Calculated properties

Crystal & Space group & Case & Theory & Theoretical band gap E$_{g}$ [eV] \\
\hline
MnNiP$_{2}$S$_{6}$ & - & 2D sheet, uniaxially strained by -1% along a shortest lattice vector & DFT (PBE) & 0.2 \\
CaCd2ZnO4 & P3m1 & - & HSE06@PBE & 1.8 \\
Ti2NBr & Pmm2 & +1.5% biaxial strain in the (001) plane & DFT (PBE) & 0.0 \\
InAlAsP & Pmm2 & -2% uniaxial strain along [100] & DFT (PBE) & 0.8 \\